First-principles data

When an O atom (neighbours Ga at 1.86 Å (which has 4 O), In at 2.15 Å (6 O), In at 2.16 Å (5 O); 2.57 Å from the defect) at interstitial H (charge -1; as H on metal; nearest metals Zn at 1.7 Å, Ga at 1.7 Å, Ga at 3.1 Å, In at 3.4 Å and In at 3.4 Å) in amorphous InGaZnO4 is calculated with LAK ΔSCF on r2SCAN geometries (remark: not checked against measurements; a learned potential made the glass; usually not the lowest form at this charge; includes a lasting rearrangement of the glass; without the cell's charged background, about 0.2 eV higher per unit of positive charge), the XPS chemical shift ΔE_b of the O 1s level relative to its mean in the defect-free film is -0.39 eV.